Calculated properties

formula	symmetry	system	functional	remark	result
GaF3(01-12) with one added GaF3 unit	-	reaction Ga(NMe2)3* → Ga(NMe2)3(g) at the added Ga atom (originally bonded to 6 F), 2.01 nm² cell	r²SCAN+rVV10	not checked against measurements	desorption energy of the etching product 4.18 eV
a-Hf0.5Zr0.5O2 on a-SiO2	-	O atom (bonded to 2 Si at 1.71 to 1.76 Å and 1 Zr at 2.16 Å; 1.5 Å from the defect's centre; 0.7 Å into the amorphous SiO2 from the interface) at an O vacancy (charge +2; 0.3 Å into the amorphous Hf0.5Zr0.5O2 from the interface) in a stack	r²SCAN ΔSCF on HSE06 geometries	atoms' shifts narrowly missed their lab check; one small model of the interface; includes a wider rearrangement of the stack; atoms move off their sites	O 1s core-level shift relative to the same atom in the defect-free structure 3.36 eV
Si(100)(2×1)-Cl, one Cl atop each dimer atom	-	etch step (*Si)2SiCl2 + Br(g) → (*Si)SiBrCl2 + *Si• (Br• breaking the Si-Si back bond; once the site has reacted with 1 Cl2), 1.18 nm² cell	rev-vdW-DF2//r²SCAN+rVV10	not checked against measurements; includes the strain of a crowded layer; without the halogen atom's spin-orbit coupling	E_ads of the reactant prior to reaction (more negative = stronger binding) -0.36 eV
thermal ALD of NiSi on Ni/Si-terminated NiSi(010) (axes b < a < c) from Ni(CO)4, then Si3H8	-	doses: 10 Pa for 2 s then 100 Pa for 10 s, with 5 s purges	a mean-field microkinetic model on optB88-vdW//rev-vdW-DF2 (worse than guessing on published processes)	this model missed its lab check; growth from the precursor alone may be false; the model has no sink for the precursor's carbon, so any that stays limits growth; saturation is unsure, as dense layers rebuild the surface; unlimited, CVD-like growth from an endless supply of gas, off the film's composition, with solid C favoured	net Ni gain per ALD cycle at a substrate temperature of 300 °C 1700 atoms/nm²; net Si gain per ALD cycle at a substrate temperature of 300 °C 3400 atoms/nm²
amorphous In-Ga-Zn oxide (In:Ga:Zn = 1:1:4)	-	O atom (bonded to 2 Ga and 1 Zn at 1.84 to 2.00 Å), defect-free, quenched sample 5	r²SCAN with semicore states	such values missed their lab check; a learned potential made the glass	¹⁷O quadrupolar coupling constant C_Q 4.42 MHz
amorphous gallium zinc oxide with an atomic Ga:Zn ratio of 1:5	-	O atom (neighbours Ga at 1.85 Å (which has 3 O), Zn at 1.97 Å (4 O), Zn at 2.02 Å (4 O), Zn at 2.26 Å (5 O); 2.92 Å from the defect) at an O vacancy with one H 3.4 Å away (charge 0; as H on metal; the missing O was bonded to 1 Ga and 3 Zn; the metals nearest to the vacant site are Ga at 1.6 Å, Zn at 1.9 Å, Zn at 2.4 Å, Zn at 2.5 Å and Zn at 3.3 Å)	HSE06 on r²SCAN geometries	not checked against measurements; a learned potential made the glass; the structure isn't a minimum in HSE06; this form is never the stable one in HSE06	¹⁷O isotropic hyperfine coupling constant -26.3 MHz; smallest-magnitude ¹⁷O A-tensor principal component -11.3 MHz; ¹⁷O hyperfine tensor eigenvalue of second-largest magnitude -11.3 MHz; principal ¹⁷O HFCC (largest in magnitude) -56.3 MHz
iridium monosilicide (IrSi)	Pnma	Ge_Ir defect, rich limits set by the pure elements or spontaneous vacancies, ignoring other compounds	r2SCAN	not checked against measurements	defect formation energy of dissolved Ge, Ir-rich chemical potentials, bulk Ge reference 2.19 eV; defect formation energy of dissolved Ge, Si-rich chemical potentials, bulk Ge reference 0.73 eV
Si(SiH3)3–Br + HF reaction in water (Si–Br cleavage, cluster model of Si following a halogen etch)	-	3 further explicit waters, etchant at 1 mol/L, associative path	PBE0-D3(BJ)/SMD//B3LYP-D4	this method missed its lab check	ΔG‡ at 25 °C (maximum rise in G from the reactants or any prior minimum) 34.2 kJ/mol; log₁₀(k_TST/s⁻¹) per bond (25 °C, [etchant] = 1 M) 6.8